Calculated properties

| compound | symmetry | theory | result |
|---|---|---|---|
| WCu$_4$ | R$\bar{3}$m, no. 166 | EAM (force field) | lowest optical phonon frequency at Γ (imaginary shown as negative) 39.96 cm⁻¹ |
| SrAg$_2$Te$_2$ | P$\bar{3}$m1, no. 164 | AM05 | lowest optical phonon frequency at Γ (imaginary shown as negative) 38.27 cm⁻¹ |
| HfSnO$_4$ | I$\bar{4}$m2, no. 119 | GGA-PBEsol | lowest optical phonon frequency at Γ (imaginary shown as negative) 126.5 cm⁻¹; average lattice thermal conductivity at 300 K 18.86 W/mK; κ$_{lat}$ ⊥ c at 300 K 22.97 W/mK; lattice thermal conductivity in the c direction at 300 K 10.63 W/mK; directionally averaged lattice thermal conductivity at 300 K without isotope scattering 19.09 W/mK |
| MgScPdCu | F$\bar{4}$3m, no. 216 | GGA-PBEsol | lowest optical phonon frequency at Γ (imaginary shown as negative) 97.24 cm⁻¹; electron-phonon coupling strength λ 0.379; electron mean free path at 300 K 7.143 nm |